Task: estimate the DFT-r2SCAN result for a Zn atom (neighbours O at 1.91, 1.98, 2.00 and 2.09 Å; nearest metal Ga at 2.76 Å; 3.48 Å from the defect) at interstitial H (charge 0; as H on metal; nearest metals Zn at 1.8 Å, Zn at 1.8 Å, Ga at 2.4 Å, Ga at 2.7 Å and Zn at 3.0 Å) in amorphous phase of In-Ga-Zn-O with 1:3:6 cation stoichiometry (remark: a learned potential made the glass; the structure isn't a minimum in HSE06; this form is never the stable one in HSE06).
Answer: s-projected atomic spin population (PAW sphere) -0.001 electrons, l = 1 projected spin population in the atom's PAW augmentation sphere -0.001 electrons and atomic d spin population ρd within the PAW radius 0.004 electrons

Task: estimate the DFT-r2SCAN result for an O atom (neighbours Ga at 1.87 Å (which has 3 O), Ga at 1.94 Å (5 O), In at 2.27 Å (5 O); 3.38 Å from the defect) at an O vacancy (charge +1; the missing O was bonded to 1 In and 2 Ga; nearest metals Ga at 1.9 Å, Ga at 2.0 Å, In at 2.5 Å, In at 2.9 Å and Ga at 3.2 Å) in amorphous indium-gallium oxide (1:1 In:Ga) (remark: a learned potential made the glass; it may ionize in a larger cell; this form is never the stable one in HSE06).
Answer: s-projected atomic spin population (PAW sphere) 0.004 electrons and l = 1 projected spin population in the atom's PAW augmentation sphere 0.059 electrons

Task: estimate the DFT-r2SCAN result for an O atom (neighbours Ga at 1.85 Å (which has 4 O), Ga at 1.87 Å (3 O), In at 2.19 Å (5 O); 2.65 Å from the defect) at an O vacancy (charge +1; the missing O was bonded to 3 In and 1 Ga; nearest metals Ga at 1.8 Å, In at 2.4 Å, In at 2.5 Å, In at 2.6 Å and Zn at 3.0 Å) in amorphous phase of In-Ga-Zn-O with 1:3:2 cation stoichiometry (remark: a learned potential made the glass; this form is never the stable one in HSE06).
Answer: s-projected atomic spin population (PAW sphere) 0.007 electrons and l = 1 projected spin population in the atom's PAW augmentation sphere 0.042 electrons

Q: What does HSE06 on r2SCAN geometries give for a Ga atom (neighbours O at 1.82, 1.85 and 1.86 Å; nearest metal Ga at 3.04 Å; 1.89 Å from the defect) with the most spin in its sphere at an O vacancy holding one H (charge 0; as H on metal; the missing O was bonded to 2 Ga and 1 Zn; nearest metals Ga at 1.9 Å, Zn at 2.5 Å, Ga at 2.7 Å, Zn at 3.1 Å and Zn at 3.2 Å) in amorphous phase of In-Ga-Zn-O with 1:1:2 cation stoichiometry (remark: a learned potential made the glass; this form is never the stable one in HSE06)?
A: The s-projected atomic spin population (PAW sphere) is 0.111 electrons, the l = 1 projected spin population in the atom's PAW augmentation sphere is 0.117 electrons and the atomic d spin population ρd within the PAW radius is 0.007 electrons.

Q: What does LAK on r2SCAN geometries give for an O atom (neighbours Ga at 1.82 Å (which has 3 O), In at 2.09 Å (5 O), In at 2.14 Å (5 O); 3.21 Å from the defect) at an O vacancy holding one H (charge 0; as H on metal; the missing O was bonded to 1 Ga and 2 Zn; nearest metals Ga at 1.7 Å, Zn at 1.8 Å, Zn at 1.8 Å, In at 3.1 Å and Zn at 3.5 Å) in low-density amorphous structure of InGaZnO4 at 5.24 grams per cubic centimetre (remark: a learned potential made the glass; it may ionize in a larger cell; this form is never the stable one in HSE06)?
A: The s-projected atomic spin population (PAW sphere) is 0.004 electrons and the l = 1 projected spin population in the atom's PAW augmentation sphere is 0.038 electrons.

Task: estimate the DFT-r2SCAN result for an O atom (neighbours Ga at 1.92 Å (which has 4 O), Ga at 1.96 Å (3 O), Zn at 1.97 Å (4 O), Zn at 2.07 Å (4 O); 3.31 Å from the defect) at an O vacancy (charge +1; the missing O was bonded to 2 Ga and 1 Zn; nearest metals Ga at 1.9 Å, Zn at 1.9 Å, Ga at 2.5 Å, Zn at 3.0 Å and Ga at 3.4 Å) in amorphous gallium-zinc oxide (1:1 Ga:Zn) (remark: a learned potential made the glass; this form is never the stable one in HSE06).
Answer: s-projected atomic spin population (PAW sphere) 0.006 electrons and l = 1 projected spin population in the atom's PAW augmentation sphere 0.052 electrons

Task: estimate the HSE06 on r2SCAN geometries result for an O atom (neighbours Ga at 1.85 Å (which has 3 O), Ga at 1.89 Å (5 O), Ga at 1.99 Å (5 O); 5.03 Å from the defect) at an O vacancy holding two H (charge +1; as one H on metal and a hydroxyl; the missing O was bonded to 3 Ga; nearest metals Ga at 2.0 Å, Ga at 2.2 Å, Ga at 2.6 Å, Ga at 2.7 Å and Ga at 2.9 Å) in amorphous Ga2O3 (remark: a learned potential made the glass; this form is never the stable one in HSE06).
Answer: s-projected atomic spin population (PAW sphere) 0.007 electrons and l = 1 projected spin population in the atom's PAW augmentation sphere 0.045 electrons

Q: What does DFT-r2SCAN give for an O atom (neighbours Ga at 1.83 Å (which has 3 O), Zn at 2.03 Å (5 O), In at 2.20 Å (6 O), In at 2.64 Å (6 O); 2.82 Å from the defect) at an O vacancy (charge +1; the missing O was bonded to 2 In, 1 Ga and 1 Zn; nearest metals Ga at 1.9 Å, In at 2.4 Å, In at 2.5 Å, Zn at 2.5 Å and In at 3.6 Å) in amorphous phase of In-Ga-Zn-O with 3:1:1 cation stoichiometry (remark: a learned potential made the glass; it may ionize in a larger cell; this form is never the stable one in HSE06)?
A: The s-projected atomic spin population (PAW sphere) is 0.005 electrons and the l = 1 projected spin population in the atom's PAW augmentation sphere is 0.036 electrons.

Task: estimate the LAK on r2SCAN geometries result for an O atom (neighbours Ga at 1.89 Å (which has 3 O), Zn at 2.04 Å (4 O), In at 2.13 Å (4 O), In at 2.46 Å (6 O); 2.41 Å from the defect) at an O vacancy (charge +1; the missing O was bonded to 1 In, 1 Ga and 1 Zn; nearest metals Ga at 1.8 Å, Zn at 1.9 Å, In at 2.4 Å, Zn at 3.3 Å and Zn at 3.4 Å) in amorphous phase of In-Ga-Zn-O with 2:1:2 cation stoichiometry (remark: a learned potential made the glass; this form is never the stable one in HSE06).
Answer: s-projected atomic spin population (PAW sphere) 0.004 electrons and l = 1 projected spin population in the atom's PAW augmentation sphere 0.063 electrons

Task: estimate the DFT-r2SCAN result for a Ga atom (neighbours O at 1.86, 1.89, 1.93, 1.98 and 2.14 Å; nearest metal Ga at 2.73 Å; 2.39 Å from the defect) at an O vacancy holding two H (charge +1; as two H on metals; the missing O was bonded to 2 Ga and 2 Zn; nearest metals Ga at 2.0 Å, Zn at 2.0 Å, Zn at 2.3 Å, Ga at 2.4 Å and Ga at 3.3 Å) in amorphous gallium-zinc oxide (5:1 Ga:Zn) (remark: a learned potential made the glass; this form is never the stable one in HSE06).
Answer: s-projected atomic spin population (PAW sphere) -0.003 electrons, l = 1 projected spin population in the atom's PAW augmentation sphere -0.005 electrons and atomic d spin population ρd within the PAW radius 0.000 electrons

Q: What does HSE06 on r2SCAN geometries give for an O atom (neighbours Zn at 1.90 Å (which has 4 O), Zn at 2.05 Å (5 O), In at 2.11 Å (5 O); 2.38 Å from the defect) at interstitial H (charge 0; as H on metal; nearest metals Zn at 1.8 Å, Zn at 1.8 Å, Ga at 3.1 Å, In at 3.1 Å and Zn at 3.2 Å) in amorphous phase of In-Ga-Zn-O with 1:1:4 cation stoichiometry (remark: a learned potential made the glass; the structure isn't a minimum in HSE06; this form is never the stable one in HSE06)?
A: The s-projected atomic spin population (PAW sphere) is 0.006 electrons and the l = 1 projected spin population in the atom's PAW augmentation sphere is 0.174 electrons.

Task: estimate the DFT-r2SCAN result for an H atom (neighbours Ga at 1.57 Å (which has 3 O); nearest O at 2.49 and 2.64 Å) at an O vacancy holding one H (charge 0; as H on metal; the missing O was bonded to 1 In and 2 Ga; nearest metals In at 2.0 Å, Zn at 2.2 Å, In at 3.1 Å, Ga at 3.2 Å and Ga at 3.2 Å) in amorphous phase of In-Ga-Zn-O with 2:3:1 cation stoichiometry (remark: a learned potential made the glass; this form is never the stable one in HSE06).
Answer: s-projected atomic spin population (PAW sphere) 0.001 electrons